Compound & Case & Functional & Remark & In 3d core-level binding energy shift relative to the In average in the defect-free film [eV] \\
\hline
amorphous InGaZnO$_{4}$ & In atom (neighbours O at 2.02, 2.05, 2.06, 2.08 and 2.63 Å; nearest metal Ga at 3.14 Å), defect-free, melt-quenched sample 7 & HSE06 ΔSCF on r2SCAN geometries & not checked against measurements; a learned potential made the glass & -0.28 \\